DFT results

Calculations on the (111) surface of Ti2Co3Ni3 [Pmmm] with DFT-r2SCAN yield a surface energy of 2.72 J/m².

With DFT-r2SCAN, we obtain for tetragonal ThPtSi (1 0 1) [I41md] a surface energy of 1.67 J/m².

Calculations on tetragonal Ba2Sc2O5 (0 0 1) [P4/mmm] with DFT-r2SCAN yield a surface energy of 0.82 J/m².

With DFT-r2SCAN, we obtain for hexagonal Ge2TeSe (10-11) [P63mc] a surface energy of 0.27 J/m².

With DFT-r2SCAN, we obtain for the (10-10) surface of Mn2CoAs3 [P-3m1] a surface energy of 1.04 J/m².

With DFT-r2SCAN, we obtain for monoclinic Ta19Pt3Zn8 (0 1 0) [Cm] a surface energy of 2.32 J/m².

Calculations on the (001) surface of Nb6O [C2/m] with DFT-r2SCAN yield a surface energy of 2.12 J/m².

With r2SCAN+rVV10, we obtain for hexagonal Na3SeS2 (10-11) [P-62m] (remark: may be polar) a surface energy of 0.45 J/m².

With r2SCAN+rVV10, we obtain for the (11-20) surface of GaAlSbAs [R3m] a surface energy of 0.70 J/m².

With r2SCAN+rVV10, we obtain for cubic PtPbBi (1 0 0) [F-43m] a surface energy of 0.77 J/m².

Calculations on hexagonal Zr2CO (0001) [P63/mmc] with DFT-r2SCAN yield a surface energy of 1.34 J/m².

With DFT-r2SCAN, we obtain for the (010) surface of Ca2RhNbO6 [P21/c] a surface energy of 1.59 J/m².